First-principles data

Y2NiIrZn (Imm2) by r2SCAN → mean Bader charge on yttrium atoms 1.60 e, mean Bader charge on nickel atoms -0.96 e, mean Bader charge on iridium atoms -1.98 e, mean Bader charge on zinc atoms -0.27 e
BNH2Br2 (Cmc2_1) by r2SCAN+rVV10 → mean Bader charge on boron atoms 1.95 e, mean Bader charge on nitrogen atoms -1.68 e, mean Bader charge on hydrogen atoms 0.45 e, mean Bader charge on bromine atoms -0.59 e
FePdAu (I4mm) by r2SCAN → mean Bader charge on iron atoms 0.71 e, mean Bader charge on palladium atoms -0.31 e, mean Bader charge on gold atoms -0.39 e
Mn2CoIr9 (P4/mmm) by r2SCAN → mean Bader charge on manganese atoms 1.03 e, mean Bader charge on cobalt atoms 0.61 e, mean Bader charge on iridium atoms -0.30 e
LuCuS2 (P3m1) by r2SCAN → mean Bader charge on lutetium atoms 1.95 e, mean Bader charge on copper atoms 0.52 e, mean Bader charge on sulfur atoms -1.23 e
CaIrZn (C2/m) by r2SCAN → mean Bader charge on calcium atoms 1.39 e, mean Bader charge on iridium atoms -1.39 e, mean Bader charge on zinc atoms 0.00 e
Ti5VC4 (C2/m) by r2SCAN → mean Bader charge on titanium atoms 1.27 e, mean Bader charge on vanadium atoms 1.57 e, mean Bader charge on carbon atoms -1.98 e
CoNi (P4/nmm) by r2SCAN → mean Bader charge on cobalt atoms 0.08 e, mean Bader charge on nickel atoms -0.08 e
Ta2RuPd6 (C2/m) by r2SCAN → mean Bader charge on tantalum atoms 1.52 e, mean Bader charge on ruthenium atoms -0.43 e, mean Bader charge on palladium atoms -0.44 e
Rb3LiTl2F9 (P-3m1) by r2SCAN → mean Bader charge on rubidium atoms 0.91 e, mean Bader charge on lithium atoms 0.93 e, mean Bader charge on thallium atoms 1.63 e, mean Bader charge on fluorine atoms -0.77 e
CaCu2(P2O7)2 (P-1) by r2SCAN → mean Bader charge on calcium atoms 1.70 e, mean Bader charge on copper atoms 1.42 e, mean Bader charge on phosphorus atoms 3.87 e, mean Bader charge on oxygen atoms -1.43 e
Ba12RhAu6 (R-3) by r2SCAN → mean Bader charge on barium atoms 1.03 e, mean Bader charge on rhodium atoms -1.89 e, mean Bader charge on gold atoms -1.75 e